Ca3Mg4 in #176, neutral vacancy on the calcium sublattice (V(Ca)), 28-atom supercell, Mg-rich conditions
functional: MS0
remark: doubtful: it includes the strain energy of another functional's geometry
energy of formation: 0.72 eV

SrBi2Al2O7 in #155, neutral vacancy on the oxygen sublattice (V(O)) (2-fold site), 48-atom cell, chemical potentials of the pure elements
functional: DFT-LDA
remark: doubtful: it includes the strain energy of another functional's geometry
energy of formation: 6.26 eV